Computed values

Q: What does HSE06-D3(BJ)//r²SCAN+rVV10 give for (benzene)(1,3-cyclohexadiene)ruthenium adsorbed on a full inhibitor layer of acetic acid (bound by AcOH + OH* → C2H3O2* + H2O; 3.4 per nm²), less one molecule per cell, on OH-terminated amorphous SiO₂ (4.1 OH nm⁻²) (in-plane cell area 1.45 nm²) (remark: not checked against measurements; one patch of a glass that a learned potential made; the slab has a lower form)?
A: The non-dissociative adsorption energy (negative if bound) is -0.80 eV.